When Na₃LiB₄C₄ in P-6m2 is calculated with r²SCAN, the B0 is 146 GPa.